First-principles data

Task: estimate the DFT-PBEsol result for Ta_Mo at the 71° mixed 1/2⟨111⟩ dislocation in molybdenum in #229 (b = 1/2⟨111⟩, line direction ⟨111⟩, slip plane (110), defect spacing of 8.1 Å along the line).
Answer: Ta nearest-neighbour distance at the dislocation core 2.72 Å, Löwdin Q(Ta), core site 0.08 e, core-centre distance of the minimum-energy site 2.4 Å and excess Voronoi cell volume at its preferred segregation site in the solute-free core 12.4 %

Task: estimate the RPBE result for substitutional Ta solute on the Co site at the core of a basal-slip ⟨a⟩ edge dislocation in cobalt in #194 (b = 1/3⟨11-20⟩, line direction ⟨1-100⟩, slip plane (0001), one defect per 8.7 Å of dislocation line).
Answer: Ta nearest-neighbour distance at the dislocation core 2.54 Å, Löwdin Q(Ta), core site -0.14 e, Hirshfeld moment on the Ta atom at the dislocation core 0.53 Bohr magnetons, core-centre distance of the minimum-energy site 3.1 Å and excess Voronoi cell volume at its preferred segregation site in the solute-free core 6.3 %